formula, symmetry, case, method, remark, result
YPd2Al3, P6/mmm, -, PET-OMAD-S (machine-learned potential), without LO-TO splitting, highest optical phonon frequency at Γ 450 cm-1
tetragonal MgPd2Sc3, "P4/mmm, No. 123", keeping the Sc3Pd2Zn lattice, PBEsol, -, direction-averaged Drude plasma frequency 4.299 eV; basal-plane Drude plasma energy ħω_p 4.910 eV; Drude plasma energy ħω_p along the c axis 2.688 eV; direction-averaged ρλ 11.43 10⁻¹⁶ Ω m²; resistivity–mean free path product in the basal plane 9.065 10⁻¹⁶ Ω m²; product of resistivity and electron mean free path along the c direction 23.84 10⁻¹⁶ Ω m²
Sc4InC2S, P-6m2, -, HSE06, doubtful: it includes the strain energy of another functional's geometry, E_f -1.12 eV atom⁻¹
TlGaF6, R-3, -, LDA, -, volume per atom 12.4 Å^3/atom